Calculated properties

non-crystalline In-Zn oxide of metal composition In:Zn = 1:2, O atom (neighbours Zn at 1.92 Å (which has 3 O), Zn at 1.93 Å (4 O), Zn at 1.97 Å (4 O), Zn at 2.13 Å (5 O); 3.31 Å from the defect) at an O vacancy (charge +2; the missing O was bonded to 1 In and 3 Zn; nearest metals Zn at 2.3 Å, In at 2.4 Å, Zn at 2.8 Å, Zn at 2.9 Å and Zn at 3.0 Å) | HSE06 ΔSCF on r2SCAN geometries (remark: not checked against measurements; a learned potential made the glass; without the cell's charged background, about 0.2 eV higher per unit of positive charge) | O 1s core-level shift (CLS) from the mean O binding energy in the pristine film: 0.50 eV
unsupported (10-10) slab of corundum-type α-Al2O3 (space group R-3c) containing 8 cation layers, indexed on a 4.8 × 4.8 × 13.0 Å cell, 2×1 cell, bare, doped with 1 Y for Al per 123 Å² cell, dopants in the middle layers | r2SCAN+rVV10 (remark: not checked against measurements) | mean change on doping in the bond vectors of cation layer 1, counted from the surface, mean of both faces: 0.04 Å | mean change on doping in the bond vectors of cation layer 2, counted from the surface, mean of both faces: 0.05 Å | mean change on doping in the bond vectors of cation layer 3, counted from the surface, mean of both faces: 0.07 Å | mean change on doping in the bond vectors of cation layer 4, counted from the surface, mean of both faces: 0.08 Å
(101) face of alpha-cristobalite SiO2 carrying 4.9 hydroxyls per square nanometre as single silanols, C atom (in C10H26MoN3O; bonded to N and 3 C; one of 2 alike) of the adsorbed product of the step O-Mo(NtBu)2(NMe2)* + H2O → O-Mo(NtBu)(NHtBu)(NMe2)(OH)* (earlier: Mo(NtBu)2(NMe2)2 binds at O-H and loses NMe2 as HNMe2), coverage 0.61 per nm² | r2SCAN+rVV10 (remark: the product may have lower forms) | C–N bond length: 1.47 Å | min. C-C bond distance: 1.52 Å | longest C-C bond distance: 1.53 Å | Δz above the uppermost heavy atom of the adsorbate-free surface: 3.8 Å
Al7BN8 (No. 8), Ti incorporated on the B sublattice (Ti_{B}), an ordered alloy | DD-RSH-CAM | shortest Ti–N bond length, q = -3: 2.12 Å | off-center distance of the Ti dopant, charge state -3: 0.23 Å
monoclinic Ga2O3, Sr incorporated on the Ga sublattice (Sr_{Ga}), charge +1, spin 1, on the Ga site with 6 O at a mean 2.00 Å, about Cs symmetry, nucleus: Sr with 7 O at 2.25 to 2.87 Å, part of the defect, 2.39 Å from the atom with the most spin | DD-PBE0 on HSE06 geometries (remark: a lower, rearranged state exists; the isotropic part lacks core polarization) | strontium-87 Fermi-contact hyperfine coupling: -6.53 MHz | dipolar hyperfine coupling constant T of ⁸⁷Sr (A∥ = a_iso + 2T): -2.46 MHz
atomic H adsorbed on Si-terminated CoSi2(111) precovered with 6.1 Si per nm², 1.49 nm² cell | rev-vdW-DF2 (remark: the surface itself rearranges) | net Bader charge of the adsorbate: -0.62 e | adsorption-induced work function change: -0.16 eV | upper end of the adsorbate's harmonic vibrational spectrum: 2051 1/cm
gas-phase dissociative electron attachment e⁻ + Nb(OEt)2 → Nb(OEt)⁻ + OEt | CCSD(T)//ωB97X-D3(BJ) (remark: not checked against measurements; a structure keeps a stray imaginary mode) | E_th (thermochemical, 0 K): 4.55 eV
cubic ZnS, Ag–Na defect pair (Ag_{Zn}–Na_{Zn}), in its lowest form at each charge | r2SCAN meta-GGA (remark: not checked against measurements) | relaxation volume ΔV_rel of the -1 charge state, Fermi energy at the valence band edge: 18.1 Å³ | V_rel (q = -1, E_F = CBM): 8.8 Å³ | lower bound over defect orientations of the formation energy change per unit tensile biaxial strain in the (001) plane, charge -1, Fermi level at VBM: -87 meV/% | upper bound over defect orientations of the formation energy change per unit tensile biaxial strain in the (001) plane, charge -1, Fermi level at VBM: -40 meV/% | dE_f/dε for uniaxial stress ∥ [110] (ε > 0 in tension, q = -1, E_F = E_VBM, min. over orientations): -51 meV/% | strain coefficient of the formation energy (tension positive) for uniaxial loading along [110] with free lateral relaxation, most positive over orientations, charge -1, Fermi level at E_V: 4 meV/%
gaseous MoO2Cl(OH), name: chloro(hydroxo)dioxomolybdenum | binary-encounter-Bethe (BEB) theory on G0W0 levels//ωB97X-D3(BJ) (remark: not checked against measurements) | total electron ionization cross section at 100 eV: 12.2 Å² | total electron ionization cross section at 200 eV: 10.3 Å² | total electron ionization cross section at 500 eV: 6.32 Å² | total electron ionization cross section at 1000 eV: 3.90 Å²
Ge-O bond breaking by H2O in the water-solvated Ge(OH)3-OGe(OH)3 cluster model of GeO2, 2 further explicit waters, in pure water, associative path | ωB97M-V/SMD//B3LYP-D4 (remark: this method missed its lab check) | electronic energy of the product complex relative to the isolated reactants: -52.6 kJ/mol
amorphous Ga-Zn oxide (Ga:Zn = 1:5), Zn atom (bonded to 3 O; to 4 O without the defect; 2.61 Å from the defect) at an O vacancy holding one H (charge +1; as H on metal; the missing O was bonded to 2 Ga and 1 Zn; nearest metals Ga at 1.9 Å, Ga at 2.0 Å, Zn at 2.6 Å, Zn at 3.0 Å and Zn at 3.4 Å) | HSE06 on r2SCAN geometries (remark: such values missed their lab check; a learned potential made the glass) | ⁶⁷Zn C_Q: 49.6 MHz
F_O in amorphous In-Ga-Zn-O (In:Ga:Zn = 1:1:2), charge +1, as a fluoride ion, with F bonded to Zn at 2.10 Å, In at 2.19 Å, In at 2.25 Å | r2SCAN meta-GGA (remark: a learned potential made the glass) | highest defect-mode frequency in the harmonic, fixed-host approximation: 329 1/cm | QTAIM charge of that F atom: -0.79 e
Rh (No. 225), random distribution of Re on the Rh sublattice, 12.0 per 100 lattice sites | DFT (PBEsol) | ρ_calc: 13.8 g/cm³ | ΔV/V_0 vs. the defect-free crystal with equal site count (uncertainty ≥ 0.5 percentage points): 0.8 %
4H-SiC (P63mc), Si on C's site next to Ti on Si's site, 4H polytype, charge +3, spin 1/2, on the quasi-cubic site of C and the quasi-cubic site of Si, about Cs symmetry, nucleus: C with 4 Si at 1.87 to 1.90 Å, 3.74 Å from the atom with the most spin, mean of 2 alike | DD-PBE0 on HSE06 geometries (remark: the ground state is unsure) | isotropic ¹³C hyperfine coupling constant: 3.50 MHz | ¹³C anisotropic hyperfine parameter b (A∥ = a + 2b): 1.59 MHz | spin-up minus spin-down electron count in the atom's Voronoi cell: 0.012 electrons
clean InN(10-10) surface, reaction C3H8(g) → CH(CH3)2* + H* (dissociative adsorption; CH(CH3)2 goes to the In atom and H to the N atom) at two bonded surface atoms (bare In and bare N), 1.61 nm² cell | HSE06-D3(BJ)//r2SCAN+rVV10 (remark: not checked against measurements) | E_ads of the unreacted molecule (negative = bound): -0.57 eV | ΔE_rxn from the separated reactants to the product: -1.84 eV
monoclinic HfO2 (No. 14), In–Ti defect pair (In_{Hf}–Ti_{Hf}), charge -1, atom: O with 1 Ti at 1.83 Å, 1 Hf at 2.16 Å and 1 In at 2.17 Å, 1.8 Å from the defect | r2SCAN ΔSCF (remark: such values missed their lab check) | ΔE_B(O 1s) relative to the same site in the perfect lattice: -0.18 eV | O 1s core-level shift with respect to the site-averaged pristine bulk value: -0.43 eV | initial-state component of the oxygen 1s XPS chemical shift, referenced to the same crystallographic site in the defect-free host: 0.20 eV | final-state contribution to the O 1s core-level shift relative to the same site in the perfect crystal: -0.38 eV